DFT results

Ti-doped m-Hf$_{0.75}$Zr$_{0.25}$O$_2$ (P21/c), 6.25 cat% Ti, cell and ions relaxed to zero stress, single Hf$_{23}$Zr$_7$Ti$_2$O$_{64}$ SQS cell by r2SCAN+rVV10 -> monoclinic angle β 99.3 deg, average volume per cation 34.12 Å3